First-principles data

Crystal, Space group, Functional, Remark, Bulk over shear modulus, Longitudinal sound speed [km/s], Transverse sound speed [km/s], Mean sound speed [km/s], Debye temperature [K], Minimum lattice thermal conductivity [W/(m K)]
Cs2PbCl6 (cesium hexachloroplumbate(IV)), #225, r2SCAN+rVV10, -, 1.83, 2.56, 1.44, 1.60, 152, 0.31
Zr3PdIn4, P4/mmm, r2SCAN, "metallic, and in good metals electrons carry most of the heat", 2.04, 4.59, 2.50, 2.79, 302, 0.70
Ca8In2SiN4, #72, r2SCAN, -, 1.60, 5.28, 3.08, 3.42, 360, 0.80
Sc4CuAgAu2, #166, r2SCAN, "metallic, and in good metals electrons carry most of the heat", 2.55, 4.42, 2.24, 2.51, 281, 0.70
SrCuCrS3, Cmcm, r2SCAN, -, 1.73, 5.34, 3.05, 3.39, 381, 0.90
Zr4Ru7As6, #229, r2SCAN, "metallic, and in good metals electrons carry most of the heat", 2.16, 5.94, 3.18, 3.55, 421, 1.1
Mn3Rh13, Amm2, r2SCAN, "metallic, and in good metals electrons carry most of the heat", 1.82, 5.94, 3.34, 3.72, 463, 1.2
Sr4PtO6, R-3c, r2SCAN, -, 1.92, 5.23, 2.90, 3.23, 391, 1.0
Y4SeS2, #166, r2SCAN, "metallic, and in good metals electrons carry most of the heat", 1.84, 5.21, 2.93, 3.25, 335, 0.74
CrVMoO7, #2, r2SCAN+U, -, 2.85, 5.86, 2.87, 3.22, 398, 1.1
Mg3ZnV8O16, #5, r2SCAN+U, -, 2.52, 7.84, 3.99, 4.47, 605, 1.8
TiMoP, #189, r2SCAN, "metallic, and in good metals electrons carry most of the heat", 1.85, 7.46, 4.18, 4.66, 571, 1.5